Simulation summary

With transition-state theory on r2SCAN+rVV10 (no better than guessing on published processes), we obtain for the initial uptake of HfCl4 with no inhibitor on bare Mo(110) surface relative to amorphous SiO2 with 4.1 OH nm⁻² (gas-phase precursor at a pressure of 10 Pa) (remark: this method missed its lab check on sticking probabilities; first steps on ideal surfaces, not a film's selectivity; one patch of a glass that a learned potential made; the slab has a lower form; this approach missed its lab check on selectivity; uptake on Mo(110) may be too high) a log10[uptake rate on Mo(110) / uptake rate on SiO2] at 150 °C of 0.0, a log10[uptake rate on Mo(110) / uptake rate on SiO2] at 250 °C of 0.0 and a log10[uptake rate on Mo(110) / uptake rate on SiO2] at 350 °C of 0.0.